Simulation summary

Crystal	Space group	Case	experiment	Method	Remark	Result
UWO5	P2221	-	-	r2SCAN meta-GGA	-	G 70 GPa; Young's modulus 180 GPa
NiMn2S4	Imma	(1 1 0) face	-	r2SCAN meta-GGA	on the NiMnS4 side of (110), C next to Mn, H to S	energy of dissociatively adsorbed CH4 with adjacent fragments, using the r²SCAN functional 1.24 eV
Ca2HfO4	Pbam	pair: Ca Hf	-	PET-MAD scaled to r2SCAN, in a cluster expansion on structures that the potential relaxed and DFT didn't	-	antisite fraction at 1000 K (MLIP cluster expansion scaled to DFT) 0.0 %; DFT-scaled ordering energy (ML potential cluster expansion) 136 meV per atom
Ir3Ge4	C2/m	(3 1 0) face	-	r2SCAN meta-GGA	-	E_vac − E_F 4.7 eV
Sm2RhGe3	Fmmm	-	-	r2SCAN meta-GGA	-	formation energy from the elements -0.9 eV per atom
InGaAsP	R3m	-	-	r2SCAN+rVV10	-	energy separation to the next conduction band at the CBM 1.27 eV; minimum splitting between the top two valence bands near the VBM 0.00 eV; minimum eigenvalue of the hole effective-mass tensor 0.26 m₀; largest principal effective mass of holes 1.28 m₀; abs(E_v↑ − E_v↓) 0.00 eV; vertical energy spacing from the valence band edge to the next band below 0.00 eV
In4SeS5	Pmmn	-	-	r2SCAN+rVV10	-	mean atomic volume 24 A^3/atom
BaLaInO4	Pca21	-	-	HSE06 hybrid DFT	-	calculated E_g 4.2 eV
LaMg6Ge2	P4/mmm	(0 0 1) face	-	r2SCAN meta-GGA	-	surface energy 0.8 J m⁻²
Sr2NiTaO6	I4/m	-	-	r2SCAN meta-GGA	-	formation energy from the elements -2.8 eV per atom
A15 Mo3Al	-	(1 0 0) face	-	RPBE	-	oxygen adsorption energy calculated with the RPBE functional -1.44 eV; carbon adsorption energy calculated with the RPBE functional 1.41 eV; ΔE_C* − ΔE_O* (RPBE) 2.85 eV
Y2Zr2N3	R-3m	-	-	r2SCAN meta-GGA	-	mean atomic volume 15 A^3/atom
MnAl3	I4/mmm	-	MnAl3 (phase not stated): density = 3.896 g/cm³ (X-ray)	r2SCAN meta-GGA	-	density 3.92 g/cm3; E_hull (compound itself excluded from the hull) 4 meV per atom; cohesive energy (E_coh) 3.72 eV per atom; electronic DOS g(E_F) 0.40 per eV per atom
CdZn3O4	Pmn21	(010) surface	-	r2SCAN meta-GGA	-	VBM depth below vacuum 5.6 eV
Pt5InSi	P4/mmm	(1 1 3) face	-	r2SCAN meta-GGA	-	E_vac − E_F 5.0 eV
Cu3TaSe2S2	Cmm2	-	-	r2SCAN meta-GGA	-	incompressibility 41 GPa